Calculated properties

## nitrogen-on-oxygen substitutional defect in InGaZnO4 (amorphous, low density, 5.53 g/cm³)
HSE06 (relaxed in HSE06) results
remark: a learned potential made the glass; not checked against measurements, and a related check on crystals missed
standard deviation over sites of the effective correlation energy U: 0.72 eV